Simulation summary

[HSE06 on r2SCAN geometries] a-InGaZnO4 at a low density of 5.53 g/cm³, O atom (bonded to 1 In, 1 Ga and 1 Zn; 3.67 Å from the defect) at interstitial H (charge -1; as H on metal; nearest metals Zn at 1.7 Å, In at 1.9 Å, Zn at 2.9 Å, In at 2.9 Å and In at 3.4 Å) (remark: such values missed their lab check; a learned potential made the glass; usually not the lowest form at this charge): ¹⁷O quadrupole coupling constant (C_Q) = 4.20 MHz